Computed values

compound	symmetry	functional	result
TaPd12(321)	Im-3, #204	DFT-r2SCAN	work function 4.66 eV
NaY11Zr3TcO24	P1, #1	DFT-HSE06	calculated direct band gap 2.38 eV
Ba7Ca8Cu(O2)16	P1, #1	PBE0	calculated band gap 3.87 eV
orthorhombic antiperovskite Ba3SiO(100)	-	DFT-r2SCAN	surface energy per unit area 0.47 J m⁻²